{"compound": "Ni6PdCu5", "space_group": "Immm", "method": "r2SCAN", "electric field gradient V_zz at Pd [×10²¹ V/m²]": 0.86, "η_Q(Pd)": 0.35, "Pd NQCC (absolute value) [MHz]": 13.8, "highest nuclear quadrupole resonance frequency of palladium [MHz]": 4.04}
{"compound": "Nd2Fe15Al2", "space_group": "R-3m", "method": "r2SCAN", "electric field gradient V_zz at Al [×10²¹ V/m²]": 0.66, "η_Q(Al)": 0.00, "Al NQCC (absolute value) [MHz]": 2.34, "highest nuclear quadrupole resonance frequency of aluminum [MHz]": 0.702}
{"compound": "As2Se2S", "space_group": "R-3m", "method": "r2SCAN+rVV10", "electric field gradient V_zz at S [×10²¹ V/m²]": 2.99, "η_Q(S)": 0.00, "S NQCC (absolute value) [MHz]": 5.01, "highest nuclear quadrupole resonance frequency of sulfur [MHz]": 2.51}
{"compound": "Sc2Zn4Al3", "space_group": "Cmce", "method": "r2SCAN", "electric field gradient V_zz at Sc [×10²¹ V/m²]": 2.37, "η_Q(Sc)": 0.00, "Sc NQCC (absolute value) [MHz]": 12.6, "highest nuclear quadrupole resonance frequency of scandium [MHz]": 2.70}
{"compound": "CeLuCu2O2Te2", "space_group": "P4mm", "method": "r2SCAN", "electric field gradient V_zz at Lu [×10²¹ V/m²]": 26.2, "η_Q(Lu)": 0.00, "Lu NQCC (absolute value) [MHz]": 2209, "highest nuclear quadrupole resonance frequency of lutetium [MHz]": 473, "electric field gradient V_zz at Cu [×10²¹ V/m²]": 0.74, "η_Q(Cu)": 0.59}
{"compound": "SnTa2O6", "space_group": "C2/m", "method": "r2SCAN", "electric field gradient V_zz at Sn [×10²¹ V/m²]": 3.92, "η_Q(Sn)": 0.21, "electric field gradient V_zz at Ta [×10²¹ V/m²]": -14.0, "η_Q(Ta)": 0.22, "Ta NQCC (absolute value) [MHz]": 1072, "highest nuclear quadrupole resonance frequency of tantalum [MHz]": 229}
{"compound": "C15H11CrNO3", "space_group": "P-1", "method": "r2SCAN+rVV10", "electric field gradient V_zz at N [×10²¹ V/m²]": -9.67, "η_Q(N)": 0.29, "N NQCC (absolute value) [MHz]": 4.78, "highest nuclear quadrupole resonance frequency of nitrogen [MHz]": 3.93, "electric field gradient V_zz at Cr [×10²¹ V/m²]": 3.45, "η_Q(Cr)": 0.09}
{"compound": "K2IF7", "space_group": "C2/c", "method": "r2SCAN", "electric field gradient V_zz at K [×10²¹ V/m²]": 1.25, "η_Q(K)": 0.81, "K NQCC (absolute value) [MHz]": 1.82, "highest nuclear quadrupole resonance frequency of potassium [MHz]": 1.00, "electric field gradient V_zz at I [×10²¹ V/m²]": -6.22, "η_Q(I)": 0.71}
{"compound": "AgAu4Zn3", "space_group": "I4/mmm", "method": "r2SCAN", "electric field gradient V_zz at Ag [×10²¹ V/m²]": -2.46, "η_Q(Ag)": 0.00}
{"compound": "Ca5MgTe6", "space_group": "C2/m", "method": "r2SCAN+rVV10", "electric field gradient V_zz at Mg [×10²¹ V/m²]": -0.066, "η_Q(Mg)": 0.13, "Mg NQCC (absolute value) [MHz]": 0.319, "highest nuclear quadrupole resonance frequency of magnesium [MHz]": 0.095}
{"compound": "RbVOF3", "space_group": "Pbam", "method": "r2SCAN+U", "electric field gradient V_zz at Rb [×10²¹ V/m²]": 2.35, "η_Q(Rb)": 0.52, "Rb NQCC (absolute value) [MHz]": 7.60, "highest nuclear quadrupole resonance frequency of rubidium [MHz]": 3.97, "electric field gradient V_zz at V [×10²¹ V/m²]": -4.07, "η_Q(V)": 0.26}
{"compound": "NbV2Se2S4", "space_group": "P3m1", "method": "r2SCAN+rVV10", "electric field gradient V_zz at Nb [×10²¹ V/m²]": -7.60, "η_Q(Nb)": 0.00, "Nb NQCC (absolute value) [MHz]": 58.8, "highest nuclear quadrupole resonance frequency of niobium [MHz]": 9.80}
{"compound": "C23H16S", "space_group": "P-1", "method": "r2SCAN+rVV10", "electric field gradient V_zz at S [×10²¹ V/m²]": -18.8, "η_Q(S)": 0.99, "S NQCC (absolute value) [MHz]": 31.6, "highest nuclear quadrupole resonance frequency of sulfur [MHz]": 18.2}
{"compound": "FeHf(SO4)3", "space_group": "Cc", "method": "r2SCAN+U", "electric field gradient V_zz at Fe [×10²¹ V/m²]": 20.5, "η_Q(Fe)": 0.16, "electric field gradient V_zz at Hf [×10²¹ V/m²]": -1.84, "η_Q(Hf)": 0.26, "Hf NQCC (absolute value) [MHz]": 150, "highest nuclear quadrupole resonance frequency of hafnium [MHz]": 32.0}
{"compound": "Y3Ir2In3", "space_group": "P-62m", "method": "r2SCAN", "electric field gradient V_zz at Y [×10²¹ V/m²]": 8.43, "η_Q(Y)": 0.21, "electric field gradient V_zz at In [×10²¹ V/m²]": -10.1, "η_Q(In)": 0.80, "In NQCC (absolute value) [MHz]": 188, "highest nuclear quadrupole resonance frequency of indium [MHz]": 29.7}
{"compound": "Mg3Zn2Ga4", "space_group": "C2/m", "method": "r2SCAN", "electric field gradient V_zz at Zn [×10²¹ V/m²]": 7.39, "η_Q(Zn)": 0.06, "Zn NQCC (absolute value) [MHz]": 21.8, "highest nuclear quadrupole resonance frequency of zinc [MHz]": 6.54}
{"compound": "Sr2MnS3", "space_group": "Pnma", "method": "r2SCAN", "electric field gradient V_zz at Mn [×10²¹ V/m²]": -0.66, "η_Q(Mn)": 0.91, "Mn NQCC (absolute value) [MHz]": 5.29, "highest nuclear quadrupole resonance frequency of manganese [MHz]": 1.42}
{"compound": "TlPu3O9", "space_group": "P-1", "method": "r2SCAN+U", "electric field gradient V_zz at Tl [×10²¹ V/m²]": -15.1, "η_Q(Tl)": 0.26}
{"compound": "SnP4O12", "space_group": "C2/c", "method": "r2SCAN", "electric field gradient V_zz at Sn [×10²¹ V/m²]": -5.79, "η_Q(Sn)": 0.58}
{"compound": "SrSnGeBr6", "space_group": "P4_2nm", "method": "r2SCAN+rVV10", "electric field gradient V_zz at Sr [×10²¹ V/m²]": 1.64, "η_Q(Sr)": 0.37, "Sr NQCC (absolute value) [MHz]": 12.1, "highest nuclear quadrupole resonance frequency of strontium [MHz]": 1.99, "electric field gradient V_zz at Sn [×10²¹ V/m²]": -2.06, "η_Q(Sn)": 0.11}
{"compound": "C3H2KN5O5", "space_group": "P21/c", "method": "r2SCAN+rVV10", "electric field gradient V_zz at K [×10²¹ V/m²]": 1.54, "η_Q(K)": 0.27, "K NQCC (absolute value) [MHz]": 2.25, "highest nuclear quadrupole resonance frequency of potassium [MHz]": 1.14}
{"compound": "La5CuGa4", "space_group": "P4/mmm", "method": "r2SCAN", "electric field gradient V_zz at Cu [×10²¹ V/m²]": -1.84, "η_Q(Cu)": 0.00, "Cu NQCC (absolute value) [MHz]": 9.80, "highest nuclear quadrupole resonance frequency of copper [MHz]": 4.90}
{"compound": "Rb2GeBr5Cl", "space_group": "I4mm", "method": "r2SCAN+rVV10", "electric field gradient V_zz at Rb [×10²¹ V/m²]": 0.51, "η_Q(Rb)": 0.00, "Rb NQCC (absolute value) [MHz]": 1.64, "highest nuclear quadrupole resonance frequency of rubidium [MHz]": 0.821, "electric field gradient V_zz at Ge [×10²¹ V/m²]": -0.144, "η_Q(Ge)": 0.00}
{"compound": "Ni6AlGe", "space_group": "P4/mmm", "method": "r2SCAN", "electric field gradient V_zz at Al [×10²¹ V/m²]": -0.04, "electric field gradient V_zz at Ge [×10²¹ V/m²]": 0.60, "η_Q(Ge)": 0.00, "Ge NQCC (absolute value) [MHz]": 2.82, "highest nuclear quadrupole resonance frequency of germanium [MHz]": 0.471}
{"compound": "Al2CrCl8", "space_group": "Pca21", "method": "r2SCAN+U+rVV10", "electric field gradient V_zz at Cr [×10²¹ V/m²]": -6.87, "η_Q(Cr)": 0.17, "Cr NQCC (absolute value) [MHz]": 24.9, "highest nuclear quadrupole resonance frequency of chromium [MHz]": 12.5}
{"compound": "TaHPo2", "space_group": "R3m", "method": "r2SCAN+rVV10", "electric field gradient V_zz at Ta [×10²¹ V/m²]": -9.95, "η_Q(Ta)": 0.00, "Ta NQCC (absolute value) [MHz]": 763, "highest nuclear quadrupole resonance frequency of tantalum [MHz]": 163, "electric field gradient V_zz at H [×10²¹ V/m²]": -0.43, "η_Q(H)": 0.00}
{"compound": "CsNaSeCl6", "space_group": "P312", "method": "r2SCAN+rVV10", "electric field gradient V_zz at Cs [×10²¹ V/m²]": -5.80, "η_Q(Cs)": 0.00, "Cs NQCC (absolute value) [MHz]": 0.481, "highest nuclear quadrupole resonance frequency of cesium [MHz]": 0.103, "electric field gradient V_zz at Na [×10²¹ V/m²]": 0.40, "η_Q(Na)": 0.00}
{"compound": "Cs3LiI4", "space_group": "Cmcm", "method": "r2SCAN+rVV10", "electric field gradient V_zz at Li [×10²¹ V/m²]": 0.04, "η_Q(Li)": 0.81, "Li NQCC (absolute value) [MHz]": 0.039, "highest nuclear quadrupole resonance frequency of lithium [MHz]": 0.022}
{"compound": "SrCuBi2", "space_group": "P4/nmm", "method": "r2SCAN+rVV10", "electric field gradient V_zz at Sr [×10²¹ V/m²]": -0.22, "η_Q(Sr)": 0.00, "Sr NQCC (absolute value) [MHz]": 1.65, "highest nuclear quadrupole resonance frequency of strontium [MHz]": 0.275}
{"compound": "Ce3Cu3Sb4", "space_group": "I-43d", "method": "r2SCAN", "electric field gradient V_zz at Cu [×10²¹ V/m²]": -0.59, "η_Q(Cu)": 0.11, "Cu NQCC (absolute value) [MHz]": 3.11, "highest nuclear quadrupole resonance frequency of copper [MHz]": 1.56, "electric field gradient V_zz at Sb [×10²¹ V/m²]": -18.0, "η_Q(Sb)": 0.01}
{"compound": "Pd5Au5Al2", "space_group": "C2/m", "method": "r2SCAN", "electric field gradient V_zz at Al [×10²¹ V/m²]": -1.17, "η_Q(Al)": 0.17, "Al NQCC (absolute value) [MHz]": 4.16, "highest nuclear quadrupole resonance frequency of aluminum [MHz]": 1.24}
{"compound": "Sr2Ag3AuGa4", "space_group": "P-4m2", "method": "r2SCAN", "electric field gradient V_zz at Sr [×10²¹ V/m²]": 0.82, "η_Q(Sr)": 0.27, "Sr NQCC (absolute value) [MHz]": 6.07, "highest nuclear quadrupole resonance frequency of strontium [MHz]": 1.01}